First-principles data

At the HSE06 level, RhPtCu4 in P4/mmm shows an electronic density of states near the Fermi level (within about 0.2 eV) of 0.459 states/eV per atom.
According to LDA, Ga2SiSe in I-42d (+1% biaxial strain in the (100) plane) has a strain energy per atom of 1.250 meV atom⁻¹ and an average in-plane stress (σ_xx + σ_yy)/2 (tensile > 0) of 0.927 GPa.
At the PBEsol level, Ga₃Al₂AsP₄ in Imm2 shows an incompressibility of 82 GPa.
At the LDA level, BaLuO₆Br in P312 (P = 3 GPa) shows a cell volume per atom of 14.5 Å^3/atom.
According to PBEsol, MgZn₃Te₂SSe in Amm2 has an electron band mass of 0.11 m₀.
According to PET-MAD-S 1.6 (machine-learned potential), W₂MoSi in Ama2 (remark: without LO-TO splitting) has a highest optical phonon frequency at Γ of 324 1/cm.
According to SevenNet-l3i5 (machine-learned potential), CdIn₄Sb₄Se in R3m has a cell volume per atom of 35.5 Å^3/atom.
At the SCAN level, ThCr2Si2-type LaNi₂As₂ ((001)-plane biaxial strain: +1.5%) shows a computed band gap of 0.00 eV.
At the PET-OMAD-S+D3(BJ) (machine-learned potential) level, Sr4P2ClBr in P2/m shows a formation enthalpy of -1.76 eV atom⁻¹.
At the optB86b-vdW level, Ag₂FeSnS₄ in Fmm2 (remark: doubtful: it includes the strain energy of another functional's geometry) shows a formation enthalpy of -0.32 eV atom⁻¹. Experimentally, Ag2FeSnS4 (phase not stated) has a formation enthalpy of -322.1 kJ/mol, or -0.4173 eV/atom (298 K, EMF).
At the r2SCAN-L level, Ta₂HfAl₉ in Fmmm shows an electronic density of states near the Fermi level (within about 0.4 eV) of 0.236 states/eV per atom.
At the BEEF-vdW level, SnSe in R-3m (on the lattice of GeSe) (remark: doubtful: it relaxed to a cell whose proportions differ from the given one's by over 8%) shows an electronic density of states near the Fermi level (within about 0.2 eV) of 0.188 states/eV per atom and an average v_F of 5.135 10⁵ m/s.
At the AM05 level, CsTaTeO₆ in P312 shows a computed band gap of 2.22 eV.
According to HSE06+D3(BJ), 1T-Gd₂CCl₂ (remark: without LO-TO splitting) has a highest optical phonon frequency at Γ of 525 1/cm.
According to DSH, TaRuAs in F4̄3m has a computed band gap of 1.18 eV.
At the PBEsol level, RbRhO₂ in R3̄m (remark: doubtful) shows a directionally averaged hole effective mass (harmonic mean) of 8.573 m₀.